Within ωB97X-D3(BJ), gaseous ZrCl4(thf)⁻ (doublet, anion of: tetrachloro(tetrahydrofuran)zirconium) is found to have a ZPE correction of 3.373 eV.
gaseous ZnCl(dmae) (name: chloro(2-dimethylaminoethoxo)zinc) was studied in ωB97X-D3(BJ), where its ZPE correction equals 4.006 eV.
Within ωB97X-D3(BJ), gaseous GeCl3(OEt) (name: trichloro(ethoxy)germane) is found to have a ZPE correction of 2.061 eV.
Within ωB97X-D3(BJ), gaseous MoO2(NMe2)2⁺ (doublet, cation of: bis(dimethylamido)dioxomolybdenum) is found to have a ZPE correction of 4.630 eV.
gaseous SiHBrI⁻ (singlet, anion of: bromoiodosilyl radical) was studied in ωB97X-D3(BJ), where its ZPE correction equals 0.258 eV.
gaseous PI2⁺ (singlet, cation of: phosphorus diiodide) was studied in ωB97X-D3(BJ), where its ZPE correction equals 0.062 eV.
gaseous TaCl3(OiPr)⁺ (singlet, cation of: trichloro(isopropoxo)tantalum) was studied in ωB97X-D3(BJ), where its ZPE correction equals 2.807 eV.
gaseous Mo(cod)(CO)2⁺ (doublet, cation of: dicarbonyl(1,5-cyclooctadiene)molybdenum) was studied in ωB97X-D3(BJ), where its ZPE correction equals 5.474 eV.
gaseous WOF4(NHMe2)⁻ (doublet, anion of: (dimethylamine)tetrafluorooxotungsten) was studied in ωB97X-D3(BJ), where its ZPE correction equals 2.918 eV.
gaseous B(NMe2) (name: (dimethylamido)boron) was studied in ωB97X-D3(BJ), where its ZPE correction equals 2.297 eV.
gaseous MoCpCl(CO)⁺ (doublet, cation of: carbonylchloro(cyclopentadienyl)molybdenum) was studied in ωB97X-D3(BJ) (remark: a ground state's spin is unsure), where its ZPE correction equals 2.597 eV.
gaseous Si(NMe2)2⁺ (doublet, cation of: bis(dimethylamido)silicon) was studied in ωB97X-D3(BJ), where its ZPE correction equals 4.564 eV.
Within ωB97X-D3(BJ), gaseous GaH2(OtBu)⁻ (doublet, anion of: (tert-butoxo)dihydridogallium) is found to have a ZPE correction of 3.733 eV.
Within ωB97X-D3(BJ), gaseous GaMe3(NCMe)⁺ (doublet, cation of: (acetonitrile)trimethylgallium) is found to have a ZPE correction of 4.168 eV.
Within ωB97X-D3(BJ), gaseous SnHCl3⁺ (doublet, cation of: trichlorohydridotin) is found to have a ZPE correction of 0.286 eV, a lowest harmonic vibrational frequency of 94 cm⁻¹ and an ω_max (harmonic) of 2094 cm⁻¹.
Within ωB97X-D3(BJ), gaseous SiH3(iPr) (name: isopropylsilane) is found to have a ZPE correction of 3.243 eV.